Task: estimate the ωB97M-V/SMD//B3LYP-D4 result for the second intermediate in the aqueous cleavage of the Si-H bond of Si(SiH3)F2-H (a cluster model of silicon) by acid hydrolysis with H3O⁺ (3 further explicit waters, etchant at 1 mol/L, associative path; at this point: adduct).
Answer: Si-H Wiberg bond order (bond to the leaving group) 0.86, intrinsic atomic orbital charge on the central Si 1.31 e, intrinsic atomic orbital charge on the leaving H -0.21 e and Si-O Wiberg bond order (new bond) 0.63

Task: estimate the r2SCAN on r2SCAN+rVV10 geometries result for a C atom (bonded to H and 2 C; C-C 1.36 to 1.45 Å; 3.1 Å above the adsorbate-free surface's top heavy atom) of adsorbed MgCp2 (with a ligand detached from its metal) on clean β-Si3N4(0001) slab (adsorbate coverage of 0.67 per nm²) (remark: the surface is metastable, as it has a lower form; partly dissociated, with a bond stretched by over 18%; at best metastable, as a reacted form is lower).
Answer: Bader charge of C (ground state) -0.21 e

Q: What does RPBE give for a single Co adatom on Cu(100) with a quarter monolayer of N (remark: the same calculation in r2SCAN+rVV10 missed its lab check on metal adatoms; the adatom is metastable, as it's lower once it enters or rearranges the surface; the added element's arrangement is assumed)?
A: The adsorption energy from the free atom (negative if bound) is -2.951 eV.

Task: estimate the r2SCAN-D4/SMD//B3LYP-D4 with no outer waters result for the aqueous conversion of [Co(NO3)(OH)(H2O)4]⁺ (octahedral, singlet, ligand bound by 1 O) to [Co(NO3)(OH)(H2O)4]⁺ (octahedral, quintet, ligand bound by 1 O) (ligand, in any protonation state: nitrate) (remark: not checked against measurements; a closed shell was kept, though an open one is lower).
Answer: standard Gibbs energy change at 25 °C 3.0 kJ/mol

Q: What does r2SCAN ΔSCF on r2SCAN+rVV10 geometries give for a Cl atom (bonded to Mo) of intact adsorbed MoCl5 on pristine Al(111) (adsorbate coverage of 0.91 per nm²) (remark: its lab check passed, but had no case like this; may be in another magnetic state; a charge-transfer final state, so the main line may lie higher)?
A: The core-level Cl 2p3/2 binding energy (from the Fermi level, calibrated to one measured line) is 196.07 eV.

Task: estimate the r²SCAN result for the boron–boron complex (B_Mg–B_Mg) in rock-salt MgO (charge -1, C2v symmetry, local vibrational mode: the highest of 5, shared by the defect's B and B).
Answer: share of the mode's kinetic energy (on one of the defect's two B) 0.47, share of the mode's kinetic energy (on the other of the defect's two B) 0.47, share of the mode's kinetic energy (on an O 1.45 Å from the defect's B, the higher in share of 2 such) 0.02, share of the mode's kinetic energy (on an O 1.45 Å from the defect's B, the lower in share of 2 such) 0.02 and angle of the motion from a ⟨110⟩ direction (for one of the defect's two B) 5 degrees

Task: estimate the LC-ωPBE-D3(BJ)/SMD//B3LYP-D4 result for the aqueous cleavage of the Si-Sb bond of SiH2(OH)-SbH2 (a cluster model of antimony-doped silicon) by F⁻ with NH4⁺ (reactants plus 3 explicit H2O, preformed etchant complex conc. 1 M, associative mechanism) (remark: this method missed its lab check; the vibrations don't confirm a saddle).
Answer: Gibbs energy of the first transition state relative to the separated reactants (Si-F forms, 25 °C) 40.2 kJ/mol

Task: estimate the ωB97X-D3(BJ) result for gaseous RhH(SH)Cl(PF3).
Answer: dipole moment 2.84 D

Task: estimate the LAK on r2SCAN geometries result for an O atom (bonded to 4 In; 3.72 Å from the defect) at interstitial H (charge -1; as H on metal; nearest metals Ga at 1.6 Å, In at 2.9 Å, In at 3.1 Å, Zn at 3.2 Å and In at 3.3 Å) in amorphous phase of In-Ga-Zn-O with 10:1:1 cation stoichiometry (remark: such values missed their lab check; a learned potential made the glass; the structure isn't a minimum in HSE06; usually not the lowest form at this charge).
Answer: quadrupole coupling C_Q of ¹⁷O 2.38 MHz

Q: What does r2SCAN on r2SCAN+rVV10 geometries give for an O atom (in ClMoO2; bonded to Mo; one of 2 alike) of the adsorbed product of the step MoO2Cl2 → MoO2Cl* + Cl* on pristine Au(111) (adsorbate coverage of 0.86 per nm²) (remark: the real surface's full reconstruction is left out; the product may have lower forms)?
A: The Bader charge of O (ground state) is -0.77 e, the Bader charge of O (with the core hole, counting its charge) is -0.57 e and the adsorbate's gain of Bader electrons with the core hole (which overstates the charge transfer) is 0.87.

Q: What does r²SCAN give for the AlCo (111) surface [Pm-3m, no. 221] (step-cut slab, t = 16.3 Å, 2D cell 3.99 × 6.91 Å, Co atom nearest the vacuum)?
A: The Bader charge is -1.32 e and the shortest Co-Al distance is 2.262 Å.

Task: estimate the PBEsol ΔSCF on r2SCAN geometries result for the silicon–fluorine complex (Si_C–F_C) in 4H-CSi [P63mc, no. 186] (4H polytype, charge +3, on the C site with 4 Si at 1.89 Å, atom: Si with 4 Si at 2.13 to 2.20 Å, part of the defect) (remark: such values missed their lab check; the frozen core may make Si's shifts 10 to 20% too large).
Answer: core-level Si 2p binding-energy shift (relative to the mean over Si's sites in the perfect crystal) -1.41 eV

Q: What does LAK with a full core hole on r2SCAN geometries give for an O atom (neighbours Ga at 1.90 Å (which has 4 O), Zn at 2.04 Å (4 O), Zn at 2.19 Å (4 O), In at 2.21 Å (5 O); 2.19 Å from the defect) at an O vacancy (charge 0; the missing O was bonded to 3 In and 1 Zn; nearest metals In at 2.2 Å, In at 2.3 Å, Zn at 2.4 Å, Zn at 3.2 Å and Zn at 3.2 Å) in amorphous phase of In-Ga-Zn-O with 2:1:3 cation stoichiometry (remark: such values missed their lab check; a learned potential made the glass; it may ionize in a larger cell; includes a lasting rearrangement of the glass)?
A: The shift of the onset of the O K-edge absorption (relative to the same atom without the defect) is 0.06 eV and the shift of the centroid of the O K-edge absorption (relative to the same atom without the defect) is -0.32 eV.

Q: What does B3LYP-D4/C-PCM with no outer waters give for [Ba(C4H4O6)(H2O)6](aq) (distorted tricapped trigonal prismatic, singlet, ligand bound by 2 alcohol OH and 1 carboxyl O, protonated at coordinated alcohol O ×2; ligand, in any protonation state: L-tartrate)?
A: The O-H bond length of the most positive H is 0.970 Å, the zero-point energy is 604.5 kJ/mol and the coordination number of Ba is 9.

Task: estimate the GGA-PBEsol result for the band of the bend of OH bonded to Ga and In (the 2nd highest in wavenumber of 3 such; one mode per cell) at the reacting site after the step O-H* + O-SiH2(NEt2)* → (O)2SiH2* + HNEt2 (earlier: SiH2(NEt2)2 binds at O-H and loses NEt2 as HNEt2) on amorphous InGaZnO4 surface with 6.9 OH groups per nm² (cell area 1.2 nm²) (remark: not checked against measurements; one small patch, and a learned potential made the glass; the product may have lower forms).
Answer: infrared intensity (per cell, field normal to the surface) 61 km/mol

Q: What does PBE0-D3(BJ)//ωB97X-D3(BJ) give for the gas-phase dissociation Mo(CO)5(SMe2) → Mo(CO)4(SMe2) + CO (remark: not checked against measurements)?
A: The bond dissociation energy at 0 K is 1.64 eV.

Task: estimate the TASK result for H_i in the interfacial region of SiO2 on Si(001) (z = 0.4 Å into a-SiO2 (z = 0 at interface 1), nearest bonded atoms 1 O at q = +1 and 1 Si at q = -1) (remark: one site in one model; the same calculation in HSE06 missed its lab check).
Answer: transition level above valence band of Si (+1/-1) 0.54 eV

Task: estimate the HSE06 ΔSCF on r2SCAN+rVV10 geometries result for a Cl atom (in ClMoO2; bonded to Mo, and to Zn of the surface) of reacted MoO2Cl2 (split into ClMoO2 (on O and Zn) and Cl (on Zn)) on pristine (10-10)-oriented slab of wurtzite-phase ZnO (adsorbate coverage of 0.75 per nm²) (remark: its lab check passed, but had no case like this; other products may be lower).
Answer: core-level Cl 2p3/2 binding energy (from the vacuum level of the adsorbate-free surface, calibrated to one measured line) 203.90 eV

Q: What does rev-vdW-DF2 give for the band of the symmetric S-O stretch of O bonded to Hf and S (mixed with the skeletal bend at S bonded to C and three O; one mode per cell) at the reacting site after the step OH* + MeSO3H → O3SMe* + H2O on hydroxylated (-111) surface of monoclinic HfO2 with 2.3 terminal OH/nm² and 2.3 bridging OH/nm² (cell area 1.3 nm²) (remark: not checked against measurements; the product may have lower forms)?
A: The infrared intensity (per cell, field normal to the surface) is 170 km/mol.

Task: estimate the PW6B95-D3(BJ)//ωB97X-D3(BJ) result for the protonolysis reaction SiH2Cl2(g) + CH3SH(g) → SiHCl2SCH3(g) + H2(g) (remark: the same calculation in ωB97M-V missed its lab check on activation energies).
Answer: activation enthalpy at 298 K (from separated reactants, singlet path) 164.8 kJ/mol

Task: estimate the LAK ΔSCF on r2SCAN geometries result for an In atom (with a share of the trapped electrons; neighbours O at 2.06, 2.14, 2.21 and 2.24 Å; nearest metal Zn at 2.73 Å; 5.04 Å from the defect) at interstitial H (charge -1; as a hydroxyl; nearest metals Zn at 2.3 Å, Zn at 2.4 Å, Zn at 2.7 Å, In at 2.7 Å and In at 3.0 Å) in amorphous indium-zinc oxide (2:1 In:Zn) (remark: not checked against measurements; a learned potential made the glass; it may ionize in a larger cell; metals trap two of the electrons, and in HSE06 such forms are almost never as stable as charge +1; without the cell's charged background, about 0.2 eV higher per unit of positive charge).
Answer: core-level In 3d binding-energy shift (relative to its element's mean in the defect-free film) -1.12 eV

Q: What does r²SCAN give for an O atom (bonded to 2 In and 2 Ga; 2.59 Å from the defect) at interstitial H (charge -1; as H on metal; nearest metals Ga at 1.6 Å, Ga at 2.3 Å, Ga at 2.4 Å, Ga at 2.9 Å and In at 3.2 Å) in amorphous In-Ga oxide (In:Ga = 1:5) (remark: not checked against measurements; a learned potential made the glass; usually not the lowest form at this charge; without the cell's charged background, about 0.2 eV higher per unit of positive charge; with the core hole its sign may differ)?
A: The initial-state O 1s binding-energy shift (relative to its element's mean in the defect-free film) is -0.06 eV and the initial-state O 1s binding-energy shift (relative to the same atom without the defect) is 0.14 eV.

Task: estimate the GGA-PBEsol result for HfO2 with the monoclinic P21/c structure, Eu acceptors on 18.8% of the cation sublattice, O-site vacancies (4.69%) providing charge compensation (0 GPa, Hf26Eu6O61 quasirandom supercell, single configuration) (remark: not checked against measurements; the polar phase is strongly distorted; a more distorted form of the stress-free polar phase is lower).
Answer: energy relative to the polar Pca21 phase -41.2 meV per formula unit

Q: What does r²SCAN give for CdS [F-43m, no. 216] (under uniaxial tension along [100], all other stress components relaxed) (remark: past the first instability in r2SCAN)?
A: The distance between the Cd-S neighbours that the load stretches most (at 55% tensile strain) is 2.890 Å and the distance between the Cd-S neighbours that the load stretches most (at 57.5% tensile strain) is 2.890 Å.

Q: What does r2SCAN+rVV10 with HSE06 band edges give for a scandium substitutional on antimony (Sc_Sb) in BiSbTe3 [P2/m, no. 10] (chemically ordered alloy, elemental reservoirs (Δμi = 0 for all species)) (remark: an unsure finite-size correction; not checked against measurements)?
A: The formation energy with Fermi level in mid gap is -3.11 eV and the most stable charge with Fermi level in mid gap is 0.00 e.

Task: estimate the transition-state theory with Eckart tunneling on CCSD(T)//ωB97X-D3(BJ) result for the gas-phase ligand exchange SiH3N(CH3)2 + SnCl4 → SiH2ClN(CH3)2 + SnHCl3 (remark: not checked against measurements; its basis overbinds saddles with such heavy atoms, so the barrier is probably too low).
Answer: log10 of the rate constant in cm³ molecule⁻¹ s⁻¹ (100 °C, high-pressure limit) -27.9, log10 of the rate constant in cm³ molecule⁻¹ s⁻¹ (200 °C, high-pressure limit) -25.1, log10 of the rate constant in cm³ molecule⁻¹ s⁻¹ (300 °C, high-pressure limit) -23.4 and log10 of the rate constant in cm³ molecule⁻¹ s⁻¹ (400 °C, high-pressure limit) -22.1

Task: estimate the harmonic transition-state theory on rev-vdW-DF2 result for the reaction Mo(PhMe)2* → Mo(cyclo[C(CH2)CHCHCHCHCH])(PhMe)* + H* on Mo(110) precovered with 9.1 O per nm² (surface cell area 1.75 nm²) (remark: this method missed its lab check on clean surfaces' barriers; includes a transfer of charge that depends on the cell, and is probably overstated; the barrier may be too high, as the path starts above the reactants' lowest state; the layer rearranges into a higher form than its reference, and a lower one may exist).
Answer: log10 of the forward rate constant in s⁻¹ (200 °C) 2.6, log10 of the forward rate constant in s⁻¹ (300 °C) 4.4 and log10 of the forward rate constant in s⁻¹ (400 °C) 5.6

Q: What does r²SCAN give for an O vacancy near the interface of amorphous Al2O3 on amorphous SiO2 (0.5 Å into the amorphous SiO2 from interface 1) (remark: one site in one model; a metastable level in HSE06; a lower state of another sort isn't counted; the same calculation in HSE06 missed its lab check)?
A: The transition level above valence band of amorphous Al2O3 (+2/+1) is 1.63 eV.

Q: What does rev-vdW-DF2 give for Al(C2H5)(C5H7O2) on the Al-terminated Ni2Al3(10-11) surface (acac: acetylacetonate) (remark: this method missed its lab check)?
A: The formation energy (against Al(s), CH4(g), H2O(g) and H2(g)) is 2.55 eV.

Task: estimate the HSE06 ΔSCF on r2SCAN+rVV10 geometries result for a surface Ti atom (bonded to 6 O; 1.5 Å below the adsorbate-free surface's top heavy atom; one of 2 alike) beside intact adsorbed HfBr4 on TiO2(001) (anatase, hydroxylated, terminal OH at 4.7 nm⁻²) (adsorbate coverage of 0.78 per nm²) (remark: its lab check passed, but had no case like this; the real surface's full reconstruction is left out; less sure, as electrons probably drifted into a level that the hole pulls down; less sure for a transition metal in a compound).
Answer: core-level Ti 2p3/2 binding-energy shift (relative to the substrate's own line) -0.40 eV

Task: estimate the HISS result for V_O defect in the interface region of Al2SiO5 on GaN(0001) (GaN(0001) Ga-face/amorphous Al2SiO5, interface 1, 4.0 Å into the Al2SiO5, site with 2 Al + 1 Si nearest neighbours) (remark: one site in one model; a nearby site is lower; a lower state of another sort isn't counted; includes a wider rearrangement of the stack; a lower structure may be missing; the same calculation in HSE06 missed its lab check).
Answer: effective correlation energy U (charge +1) -1.37 eV

Task: estimate the BEEF-vdW on rescaled rev-vdW-DF2 geometries result for outward diffusion of O at the Sc-terminated ScSi(010) surface (axes c < a < b, the most weakly bound atom of an adsorbed layer of 10.3 O atoms/nm² (6 per cell), with the others left on the surface, from its most stable site up to 2.15 Å deep to that on the surface) (remark: not checked against measurements; a whole plane shifted sideways, so it may depend on the slab's size; metastable, as a structure with another adatom moved lies lower; the saddle leads to a state with another adatom moved; not the effective barrier, as the route passes a lower minimum that would trap the atom).
Answer: energy of the saddle point relative to the starting site (without zero-point energy) 0.12 eV